r²SCAN predicts that neutral interstitial Sr (Srᵢ) in SrPtCuZn (R3m) (32 atoms per supercell) has an electronic density of states near the Fermi level (within about 0.4 eV) of 0.367 states/eV per atom.
HSE gives a (110)-oriented Ta₃Nb₄ surface (I4/mmm) (t_film = 9.3 Å) (remark: doubtful: it includes the strain energy of another functional's geometry) a γ_surf of 2.38 J/m².
GGA-PBEsol predicts that Fe5Co7 (P3m1) (remark: doubtful) has a length of lattice vector a of 2.444 Å and a c of 23.86 Å.
optB86b-vdW predicts that a Sn-on-As substitution (Sn_As) (site 4 of 4) in In₇GaAs₈ (P2) (substituted fraction x = 1/16) has a calculated E_gap (HOMO-LUMO) of 0.000 eV.
r²SCAN gives a (001)-oriented NaMoF₆ surface (Fm3̄m) (t_film = 8.4 Å) a ⟨dNN⟩ of 1.926 Å, a distance between the top and bottom atomic planes of the slab of 8.069 Å and a minimum interatomic distance of 1.820 Å.
GGA-PBEsol gives a Co-on-Li substitution (Co_Li) (site 3 of 3) in β-lithium orthotantalate (C2/c) (substituted fraction x = 1/12) a substitution energy E_sub of 3.94 eV.
r²SCAN gives Hg₂Al₃GaSe₄Te₄ (C2) a CBM effective mass of 0.17 m₀.
HISS predicts that RbBiF6 (R-3) has a calculated direct band gap of 6.450 eV.
GGA-PBEsol gives a neutral vacancy on the Ge sublattice (V_Ge) (4-fold site) in IrGe₂ (C2/m) (in the germanium-rich limit, using a cell of 36 atoms) (remark: doubtful) a defect formation energy of 2.19 eV.
r²SCAN predicts that SnSi4C (Imm2) has an electronic density of states near the Fermi level (within about 0.2 eV) of 0.113 states/eV per atom.
r2SCAN+D3(BJ)+SOC predicts that AgAl (C2/m) has an electronic density of states near the Fermi level (within about 0.2 eV) of 0.253 states/eV per atom.
r²SCAN gives the (100) surface of LaMnFeSi2 (I-4m2) (4.0 Å film) a ⟨dNN⟩ of 2.460 Å, a distance between the top and bottom atomic planes of the slab of 2.909 Å and a minimum interatomic distance of 2.311 Å.